Simulation summary

1. a-InGaZnO (In:Ga:Zn = 4:1:1), metal with a share of the trapped electrons at an O vacancy (charge 0): LAK ΔSCF on r2SCAN geometries (remark: not checked against measurements; a learned potential made the glass; some sites aren't minima in HSE06) Ga 2p XPS binding-energy shift from the element's average in the defect-free film (mean over 5 Ga-occupied sites) -0.30 eV, ΔE_B(Ga 2p) relative to the Ga average in the defect-free film (minimum of 5 Ga sites) -0.42 eV, highest Ga 2p core-level shift among 5 Ga sites, relative to the mean Ga 2p binding energy of the defect-free film -0.15 eV, 1σ spread of the Ga 2p core-level binding-energy shift over 5 sites where that atom is Ga 0.12 eV
2. aqueous reaction H2O + [Si(OH)(BH3)(SiH3)2]⁻ → [Si(OH)2(BH3)(SiH3)]⁻ + SiH4, undissociated molecules at 1 mol/L in pure water, no explicit solvent: ωB97M-V/C-PCM//B3LYP-D4 (remark: checked against only a few measurements) reaction free energy at 25 °C -104.9 kJ mol⁻¹
3. gas-phase ligand exchange IrCp(CO)2 + AlCl3 → IrCl(CO)2 + AlCpCl2: transition-state theory with Eckart tunneling on PBE0-D3(BJ)//ωB97X-D3(BJ) (remark: not checked against measurements; in ωB97M-V at 300 °C it's limited by the products' separation, so only an upper bound; one step's saddle wasn't found in DFT; the pair may be trapped as a complex) log₁₀ of the second-order rate constant (cm³ molecule⁻¹ s⁻¹) in the infinite-pressure limit at 100 °C -27.6, log₁₀ of the second-order rate constant (cm³ molecule⁻¹ s⁻¹) in the infinite-pressure limit at 200 °C -23.4, log₁₀ of the second-order rate constant (cm³ molecule⁻¹ s⁻¹) in the infinite-pressure limit at 300 °C -20.7, log₁₀ of the second-order rate constant (cm³ molecule⁻¹ s⁻¹) in the infinite-pressure limit at 400 °C -18.8
4. Zr3As2 (Pnma), r2SCAN structure, axes b < c < a: HSE06 G/A (ballistic) across (111) 0.217 ×10¹⁵ S/m²